Computed values

PBE0@PBE run on BiSb3Se2Te4, v_Se (q = 0) center (next to 2 Bi and 4 Sb) in a sheet, cell size N_atoms = 20 finished: computed highest occupied to lowest unoccupied eigenvalue gap = 1.004 eV
GFN1-xTB (tight binding) run on SiGe (space group Cmc21), Ga substituting for Si, under +2.4% of biaxial strain in the (10-10) plane, 12.5% Ga finished: computed highest occupied to lowest unoccupied eigenvalue gap = 0.000 eV